Calculated properties

1. monoclinic zirconium oxide (space group P2₁/c, No. 14), iron replacing zirconium, charge -2, spin 2, about C1 symmetry, nucleus: O with 3 Zr at 2.11 to 2.21 Å and 1 Fe at 2.24 Å, 2.24 Å from the atom with the most spin, mean of 2 alike: DFT-HSE06 ¹⁷O Fermi contact term -6.98 MHz, anisotropic ¹⁷O hyperfine coupling constant b (A∥ = a + 2b) -1.29 MHz, ¹⁷O C_Q -0.68 MHz, electric field gradient asymmetry parameter 0.40, atomic spin population (Voronoi partitioning) 0.026 electrons, integrated s spin density inside the atomic PAW sphere 0.003 electrons
2. magnesia (space group Fm3̄m, No. 225), fluorine replacing oxygen next to a vacancy on the magnesium sublattice, charge +1, spin 1, about Cs symmetry, nucleus: O with 5 Mg at 2.12 to 2.23 Å, with the most spin: DD-PBE0 on HSE06 geometries (remark: HSE06, which gave the structure, may spread the hole too far) ¹⁷O Fermi contact term -26.0 MHz, anisotropic ¹⁷O hyperfine coupling constant b (A∥ = a + 2b) -61.3 MHz, ¹⁷O C_Q -15.6 MHz, atomic spin population (Voronoi partitioning) 0.835 electrons
3. α-quartz SiO2 (space group P3221), Ge on Si's site next to Zr on Si's site, charge -1, spin 1/2, about C1 symmetry, nucleus: O with 1 Si at 1.59 Å and 1 Ge at 1.81 Å, 1.81 Å from the atom with the most spin: PBEsol on HSE06 geometries (remark: a lower, rearranged state exists) ¹⁷O Fermi contact term -52.9 MHz, anisotropic ¹⁷O hyperfine coupling constant b (A∥ = a + 2b) -7.26 MHz, ¹⁷O C_Q -5.14 MHz, atomic spin population (Voronoi partitioning) 0.049 electrons
4. monoclinic hafnium dioxide (space group P2₁/c, No. 14), sulfur replacing oxygen next to tungsten replacing hafnium, charge -1, spin 3/2, on the O site with 3 Hf at a mean 2.08 Å, about C1 symmetry, nucleus: O with 2 Hf at 1.99 to 2.11 Å and 1 W at 2.02 Å, 2.02 Å from the atom with the most spin: DD-PBE0 on HSE06 geometries ¹⁷O Fermi contact term 0.23 MHz, anisotropic ¹⁷O hyperfine coupling constant b (A∥ = a + 2b) 2.05 MHz, ¹⁷O C_Q -1.49 MHz, atomic spin population (Voronoi partitioning) 0.120 electrons
5. alpha-Al2O3 (space group R-3c), Ga on Al's site next to Mg on Al's site, charge +2, spin 3/2, about C1 symmetry, nucleus: O with 3 Al at 1.90 to 1.99 Å, 2.69 Å from the atom with the most spin, the lower in isotropic coupling's size of 2 such: PBEsol on HSE06 geometries ¹⁷O Fermi contact term -9.40 MHz, anisotropic ¹⁷O hyperfine coupling constant b (A∥ = a + 2b) -29.6 MHz, ¹⁷O C_Q -8.13 MHz, atomic spin population (Voronoi partitioning) 0.623 electrons
6. monoclinic gallia, calcium replacing gallium next to iron replacing gallium, charge -1, spin 5/2, on the Ga site with 6 O at a mean 2.00 Å and the Ga site with 6 O at a mean 2.00 Å, about C1 symmetry, nucleus: O with 2 Ga at 1.83 to 1.97 Å, 1 Fe at 2.07 Å and 1 Ca at 2.31 Å, 2.07 Å from the atom with the most spin: PBEsol on HSE06 geometries ¹⁷O Fermi contact term -12.0 MHz, anisotropic ¹⁷O hyperfine coupling constant b (A∥ = a + 2b) -2.31 MHz, ¹⁷O C_Q 3.99 MHz, atomic spin population (Voronoi partitioning) 0.111 electrons
7. wurtzite ZnO (space group P63mc), Ir on Zn's site, charge 0, spin 3/2, about C3v symmetry, nucleus: O with 4 Zn at 1.97 to 1.98 Å, 3.31 Å from the atom with the most spin: PBEsol on HSE06 geometries ¹⁷O Fermi contact term -1.83 MHz, anisotropic ¹⁷O hyperfine coupling constant b (A∥ = a + 2b) -0.41 MHz, ¹⁷O C_Q 0.21 MHz, atomic spin population (Voronoi partitioning) 0.009 electrons
8. rutile titania, iridium replacing titanium, charge +2, spin 3/2, about D2h symmetry, nucleus: O with 3 Ti at 1.95 to 1.97 Å, 3.54 Å from the atom with the most spin, mean of 4 alike: PBEsol on HSE06 geometries ¹⁷O Fermi contact term -0.87 MHz, anisotropic ¹⁷O hyperfine coupling constant b (A∥ = a + 2b) 0.44 MHz, ¹⁷O C_Q 1.12 MHz, atomic spin population (Voronoi partitioning) 0.015 electrons
9. hafnon (hafnium orthosilicate), lanthanum replacing hafnium next to a vacancy on the oxygen sublattice, charge 0, spin 1/2, about Cs symmetry, nucleus: O with 1 Si at 1.62 Å and 2 Hf at 2.13 to 2.29 Å, 1.62 Å from the atom with the most spin, mean of 2 alike: DD-PBE0 on HSE06 geometries (remark: this charge is never the stable one) ¹⁷O Fermi contact term -33.0 MHz, anisotropic ¹⁷O hyperfine coupling constant b (A∥ = a + 2b) -10.1 MHz, ¹⁷O C_Q -3.04 MHz, atomic spin population (Voronoi partitioning) 0.059 electrons
10. zirconium orthosilicate (space group I4₁/amd, No. 141), yttrium replacing zirconium next to a vacancy on the oxygen sublattice, charge 0, spin 1/2, about Cs symmetry, nucleus: O with 1 Si at 1.62 Å, 1 Zr at 2.12 Å and 1 Y at 2.34 Å, 3.53 Å from the atom with the most spin, mean of 2 alike: PBEsol on HSE06 geometries (remark: this charge is never the stable one) ¹⁷O Fermi contact term -3.47 MHz, anisotropic ¹⁷O hyperfine coupling constant b (A∥ = a + 2b) -1.77 MHz, ¹⁷O C_Q -2.87 MHz, atomic spin population (Voronoi partitioning) 0.020 electrons
11. rutile stannic oxide, fluorine replacing oxygen next to gallium replacing tin, charge +1, spin 1/2, about Cs symmetry, nucleus: O with 1 Ga at 2.18 Å and 2 Sn at 2.20 to 2.21 Å, with the most spin: DD-PBE0 on HSE06 geometries ¹⁷O Fermi contact term -52.7 MHz, anisotropic ¹⁷O hyperfine coupling constant b (A∥ = a + 2b) -132 MHz, ¹⁷O C_Q -13.3 MHz, atomic spin population (Voronoi partitioning) 0.901 electrons
12. ordered Hf₀.₅Zr₀.₅O₂ (space group Pc, No. 7), lanthanum replacing zirconium next to tantalum replacing hafnium, polar orthorhombic phase, Hf and Zr in alternate (001) planes, charge -1, spin 1/2, about C1 symmetry, nucleus: O with 1 Ta at 2.14 Å, 2 Zr at 2.14 to 2.29 Å and 1 Hf at 2.20 Å, 2.14 Å from the atom with the most spin: r²SCAN on HSE06 geometries (remark: in a test radical the isotropic part was over 25% off the all-electron value) ¹⁷O Fermi contact term -2.03 MHz, anisotropic ¹⁷O hyperfine coupling constant b (A∥ = a + 2b) -2.93 MHz
13. hexagonal germanium oxide, yttrium replacing germanium, charge +1, spin 1, about C1 symmetry, nucleus: O with 1 Ge at 1.71 Å and 1 Y at 2.07 Å, 2.78 Å from the atom with the most spin: PBEsol on HSE06 geometries (remark: a lower, rearranged state exists; the ground state is unsure) ¹⁷O Fermi contact term -11.9 MHz, anisotropic ¹⁷O hyperfine coupling constant b (A∥ = a + 2b) -11.1 MHz, ¹⁷O C_Q -5.10 MHz, atomic spin population (Voronoi partitioning) 0.147 electrons